First-principles data

r²SCAN on HSE06 geometries gives the P<sub>Si</sub>–B<sub>Si</sub> center in beta-trisilicon tetranitride (charge +1, spin 1/2, about C1 symmetry, nucleus: N with 3 Si at 1.74 to 1.75 Å, 2.77 Å from the atom with the most spin) (remark: in a test radical the isotropic part was over 25% off the all-electron value) a ¹⁴N isotropic hyperfine coupling constant of 9.82 MHz and a dipolar hyperfine coupling T of ¹⁴N (A∥ = A<sub>iso</sub> + 2T) of 6.26 MHz.